{"formula": "Pb25Ti7O40", "sg": "P1", "case": "no spin", "xc": "r²SCANh", "E_form [eV/atom]": -1.82}
{"formula": "Sn24O44(CO4)", "sg": "P-4", "case": "no spin", "xc": "DFT-r2SCAN", "E_form [eV/atom]": -1.73}
{"formula": "BiCuTe", "sg": "C2/m", "xc": "r²SCAN+rVV10", "E_form [eV/atom]": 0.02}
{"formula": "scandium zirconium nitride ScZr2N", "sg": "P63/mmc, no. 194", "xc": "DFT-PBEsol", "E_form [eV/atom]": -0.96}
{"formula": "TbB3O6", "sg": "Pbcn", "xc": "DFT-r2SCAN", "E_form [eV/atom]": -2.98}
{"formula": "bismuth telluride Bi3Te4", "sg": "R-3m, no. 166", "xc": "rev-vdW-DF2", "E_form [eV/atom]": -0.16}
{"formula": "Y3Pd2Ag3", "sg": "Cmcm", "case": "no spin", "xc": "r²SCAN+rVV10", "E_form [eV/atom]": -0.49}
{"formula": "B2GeNi5O10", "sg": "Pmc21, no. 26", "xc": "r²SCAN+U", "E_form [eV/atom]": -1.73}
{"formula": "inverse spinel zinc orthostannate", "sg": "Imma, no. 74", "xc": "DFT-r2SCAN", "E_form [eV/atom]": -1.72}
{"formula": "thorium ruthenium germanide ThRu2Ge2", "sg": "I4/mmm, no. 139", "xc": "DFT-r2SCAN", "E_form [eV/atom]": -0.74}
{"formula": "Cd2N4SiSn", "sg": "Pmn21, no. 31", "xc": "DFT-HSE06", "E_form [eV/atom]": -0.13}
{"formula": "BN3Zr4", "sg": "R-3m, no. 166", "xc": "DFT-r2SCAN", "E_form [eV/atom]": -1.60}
{"formula": "Ga4Sb2SnTe", "sg": "I-42m, no. 121", "xc": "DFT-r2SCAN", "E_form [eV/atom]": -0.21}
{"formula": "double perovskite barium manganese tungstate", "xc": "r²SCANh", "E_form [eV/atom]": -2.81}
{"formula": "TiSe5", "sg": "Cmcm", "xc": "vdW-DF3-opt2", "E_form [eV/atom]": -0.59}
{"formula": "iron aluminum oxide Fe2AlO6", "sg": "P321, no. 150", "xc": "DFT-r2SCAN", "E_form [eV/atom]": -1.75}